Calculated properties

[DFT (PBEsol)] B3N2P (space group Cm), neutral P-on-N antisite (site 4 of 4), 36-atom cell: mean outward shift of the defect site's first shell of neighbours = 0.226 Å, largest shift of a host atom = 0.284 Å
[DFT (PBEsol)] rhombohedral NiCoSi4 (space group R-3m), neutral cobalt on the nickel site (CoNi), 24 atoms per supercell: mean outward shift of the defect site's first shell of neighbours = -0.027 Å, largest shift of a host atom = 0.029 Å
[DFT (r2SCAN)] hexagonal zinc metatitanate, neutral vacancy on the oxygen sublattice (VO), 40 atoms per supercell: mean outward shift of the defect site's first shell of neighbours = -0.120 Å, largest shift of a host atom = 0.621 Å
[DFT (PBEsol)] trigonal sodium disulfide (NaS) (space group P31m), neutral vacancy on the sulfur sublattice (VS) (site 2 of 2), 36 atoms per supercell: mean outward shift of the defect site's first shell of neighbours = -0.196 Å, largest shift of a host atom = 0.298 Å
[DFT (PBEsol)] trigonal MoWCSi (space group P3m1), neutral vacancy on the tungsten sublattice (VW), 36 atoms per supercell: mean outward shift of the defect site's first shell of neighbours = 0.086 Å, largest shift of a host atom = 0.168 Å
[r2SCAN+rVV10] trigonal ordered WS0.5Se0.5Te (space group P3m1), neutral vacancy on the tellurium sublattice (VTe) (site 2 of 2), 24 atoms per supercell: mean outward shift of the defect site's first shell of neighbours = -0.168 Å, largest shift of a host atom = 0.216 Å
[DFT (PBEsol)] monoclinic TaZrSe2Te2 (space group P2/m), neutral tellurium on the tantalum site (TeTa), 24 atoms per supercell: mean outward shift of the defect site's first shell of neighbours = 0.145 Å, largest shift of a host atom = 0.193 Å
[PBE+D3(BJ)] BiSb3Te6 (space group Cm), neutral Te-on-Sb antisite (site 2 of 3), 30-atom cell: mean outward shift of the defect site's first shell of neighbours = 0.027 Å, largest shift of a host atom = 0.151 Å
[DFT (PBEsol)] orthorhombic silica (SiO2) (space group Ima2), neutral vacancy on the silicon sublattice (VSi), 36 atoms per supercell: mean outward shift of the defect site's first shell of neighbours = -0.138 Å, largest shift of a host atom = 0.548 Å
[DFT (PBE)] rhombohedral ordered Ge2.5Si0.5N4 (space group R-3m), neutral vacancy on the nitrogen sublattice (VN) (next to 4 Ge), 28 atoms per supercell: mean outward shift of the defect site's first shell of neighbours = -0.024 Å, largest shift of a host atom = 0.160 Å
[DFT (r2SCAN)] delafossite copper gallium oxide (space group R-3m), neutral vacancy on the copper sublattice (VCu), 28 atoms per supercell: mean outward shift of the defect site's first shell of neighbours = 0.034 Å, largest shift of a host atom = 0.063 Å
[DFT (PBEsol)] rhombohedral In6GaP7 (space group R3m), neutral vacancy on the phosphorus sublattice (VP) (site 1 of 7), 42 atoms per supercell: mean outward shift of the defect site's first shell of neighbours = -0.316 Å, largest shift of a host atom = 0.382 Å
[DFT (PBEsol)] NbMoAs2 (space group P-3m1), neutral As-on-Nb antisite (site 1 of 2), 32-atom cell: mean outward shift of the defect site's first shell of neighbours = 0.044 Å, largest shift of a host atom = 0.307 Å
[DFT (PBEsol)] TaFe2 (space group Fd-3m), neutral Ta-on-Fe antisite, 24-atom cell: mean outward shift of the defect site's first shell of neighbours = 0.057 Å, largest shift of a host atom = 0.077 Å
[DFT (PBEsol)] trigonal Sr2BaO3 (space group P-3m1), neutral vacancy on the strontium sublattice (VSr), 24 atoms per supercell: mean outward shift of the defect site's first shell of neighbours = 0.242 Å, largest shift of a host atom = 0.264 Å
[DFT (PBEsol)] orthorhombic NbTaTiC3 (space group Imm2), neutral vacancy on the carbon sublattice (VC) (site 2 of 3), 30 atoms per supercell: mean outward shift of the defect site's first shell of neighbours = 0.095 Å, largest shift of a host atom = 0.100 Å
[DFT (PBEsol)] orthorhombic AlB3N4 (space group Amm2), neutral vacancy on the nitrogen sublattice (VN) (next to 4 B), 48 atoms per supercell: mean outward shift of the defect site's first shell of neighbours = 0.186 Å, largest shift of a host atom = 0.234 Å
[DFT (PBEsol)] hexagonal ordered Ta0.4Nb0.6P (space group P-6m2), neutral vacancy on the phosphorus sublattice (VP) (site 3 of 3), 30 atoms per supercell: mean outward shift of the defect site's first shell of neighbours = -0.009 Å, largest shift of a host atom = 0.040 Å
[PBE+D3(BJ)] hexagonal ordered GaTe0.5Se0.5 (space group P-6m2), neutral gallium on the selenium site (GaSe), 32 atoms per supercell: mean outward shift of the defect site's first shell of neighbours = -0.074 Å, largest shift of a host atom = 0.167 Å
[DFT (PBEsol)] trigonal Al6Cu2NiCo (space group P3m1), neutral vacancy on the aluminum sublattice (VAl) (next to 6 Al, 3 Co and 3 Cu), 30 atoms per supercell: mean outward shift of the defect site's first shell of neighbours = -0.049 Å, largest shift of a host atom = 0.114 Å
[DFT (PBEsol)] tetragonal Si3C (space group P-4m2), neutral vacancy on the carbon sublattice (VC), +1.2% biaxial strain in the (001) plane, 32-atom supercell: mean outward shift of the defect site's first shell of neighbours = -0.040 Å, largest shift of a host atom = 0.362 Å
[DFT-LDA] tetragonal Ni3Pt3CoMn (space group P-4m2), neutral platinum on the nickel site (PtNi) (next to 2 Co, 2 Mn, 2 Ni and 6 Pt), 32 atoms per supercell: mean outward shift of the defect site's first shell of neighbours = 0.041 Å, largest shift of a host atom = 0.063 Å
[DFT (r2SCAN)] hexagonal AuCaAs (space group P6_3/mmc), neutral vacancy on the gold sublattice (VAu), 24 atoms per supercell: mean outward shift of the defect site's first shell of neighbours = -0.120 Å, largest shift of a host atom = 0.120 Å
[DFT (PBEsol)] hexagonal SnAlN2H (space group P-6m2), neutral vacancy on the hydrogen sublattice (VH), 30 atoms per supercell: mean outward shift of the defect site's first shell of neighbours = 0.150 Å, largest shift of a host atom = 0.150 Å